Calculations on the (010) surface of Ir6Zn5Ge (space group Cmmm) (6.4 Å film) with DFT (PBEsol) yield a workfunction of 5.06 eV.
Calculations on a freestanding sheet of InSbO₃ with DFT (PBEsol) yield a computed largest gap near E_F of 3.195 eV and a computed ε(lowest unoccupied) − ε(highest occupied) of 3.195 eV.
Calculations on oxygen incorporated on the hydrogen sublattice (12-fold site) in Ba₂H₃Br (space group P-3m1, No. 164) (x_O = 3.7%) with r2SCAN meta-GGA (remark: doubtful) yield a net μ_spin per cell of 0.500 μB and a highest spin moment of any atom of 0.058 μB.
Calculations on a neutral magnesium-on-chromium antisite defect in MgCr₂Te₄ (space group Fd-3m, No. 227) (28-atom simulation cell) with r²SCANh (remark: doubtful: the moment doesn't fit the electron count, so bands are partly filled on this k-mesh) yield a computed largest gap near E_F of 0.437 eV, a computed ε(lowest unoccupied) − ε(highest occupied) of 0.000 eV, a net μ_spin per cell of 20.5 μB and a highest spin moment of any atom of 3.406 μB.
Calculations on the (010) surface of Bi2S2Se (space group Immm) (13.8 Å film) with r2SCAN meta-GGA yield a surface energy per unit area of 0.23 J/m^2.
With HISS, we obtain for the (11-20) face of WCuAl (space group P3₁12, No. 151) (8.8 Å thick) a D(E) averaged from about 0.2 eV below to about 0.2 eV above E_F of 0.443 states/eV per atom.
With r2SCAN meta-GGA, we obtain for Sr₄HfO₆ (space group R-3c, No. 167) a unit-cell edge length a of 9.926 Å and a length of lattice vector c of 12.12 Å.
Calculations on CuIrS₂ (space group P2₁/m, No. 11) with DFT (PBEsol) yield an effective mass of electrons of 0.36 mₑ.
Calculations on Mo8Rh4Al3Ni (space group I4/mmm) with PET-OMat-S (machine-learned potential) yield a Hill shear modulus of 89.78 GPa, a VRH Young's modulus of 236.3 GPa, a highest Gamma-point phonon wavenumber of the calculated cell of 376.1 cm^-1, a mixing enthalpy with respect to P4/mmm Mo₂RhAl and P4/mmm Mo₂RhNi of -5.108 meV per atom, a Voigt-Reuss-Hill Poisson ratio ν_VRH of 0.316 and a longitudinal acoustic velocity (polycrystalline average) of 6.000 km s⁻¹.
With LDA (VWN), we obtain for V₃Mo₄ (space group R-3, No. 148) a D(E) averaged from about 0.4 eV below to about 0.4 eV above E_F of 0.746 states/eV per atom.
With MS-B86bl, we obtain for Ta₆FeAl₂ (space group P-62m, No. 189) a ΔE_f of -0.13 eV atom⁻¹.
With r2SCAN meta-GGA, we obtain for Y6PbGe3Si4 (space group P1) a ΔE_f of -0.76 eV atom⁻¹.